Calculated properties

the aqueous oxidation of the Ge-Ge bond of GeH(GeH3)2-GeH3 (a cluster model of germanium) by H2O2 with HCl, 3 further explicit waters, etchant at 1 mol/L, its parts already together, one-step oxidation by ωB97M-V/SMD//B3LYP-D4 (remark: this method missed its lab check; probably too high, as this functional overestimates saddles with a long O-O bond; ωB97M-V's barriers for Ge and SiGe are far above those from measured etch rates) => activation free energy at 25 °C (largest rise from the reactants or any earlier minimum) 150.8 kJ/mol, log10 of the per-bond transition state theory rate in s⁻¹ at 25 °C with 1 M preformed etchant complex -13.6
aqueous cleavage of the Si-O bond of Si(OSi(OH)3)(OH)2-OSi(OH)3 (a cluster model of SiO2) by water (helped by H3PO4), 3 extra explicit H2O, [etchant] = 1 M, associative alternative to the lowest pathway found by r2SCAN-D4/SMD//B3LYP-D4 (remark: this method missed its lab check) => activation free energy at 25 °C (largest rise from the reactants or any earlier minimum) 74.7 kJ/mol
In(OH)$_{2}$(H$_{2}$O)–AsH$_{2}$ + H2O (aqueous In–As cleavage, InAs cluster model), hydrolysis in pure H₂O, 4 explicit waters in addition to the reactants by ωB97M-V/SMD//B3LYP-D4 (remark: this method missed its lab check; the metal has fewer neighbors than in many solids, so may react far more easily than its film; the metal may hold too few waters; ωB97M-V's barriers on metals are below measured ones) => activation free energy at 25 °C (largest rise from the reactants or any earlier minimum) 101.3 kJ/mol, common logarithm of the transition-state theory (TST) rate per bond per second in pure water at 25 °C -5.0
reaction of the OH⁻ anion with SiH$_{2}$(GeH$_{3}$)–GeH$_{3}$ (model compound for SiGe) that cleaves the Si–Ge linkage in water, microsolvated by 4 extra waters, 1 mol/L etchant, associative route by ωB97M-V/SMD//B3LYP-D4 (remark: this method missed its lab check; ωB97M-V's barriers for Ge and SiGe are far above those from measured etch rates) => activation free energy at 25 °C (largest rise from the reactants or any earlier minimum) 51.0 kJ/mol, log10(k$_{Eyring}$/s⁻¹) per bond at 25 °C with 1 mol/L etchant 3.9, base-10 logarithm of the second-order rate constant per bond in L/(mol·s) from the Eyring equation at 25 °C and infinite dilution 3.9